Ba2Nb5O9 in P4/mmm, Ag substituting for Nb (5-fold site), 1 in 10 by r2SCAN => near-Fermi-level density of states (DOS, window half-width ≈ 0.4 eV) 0.121 states/eV per atom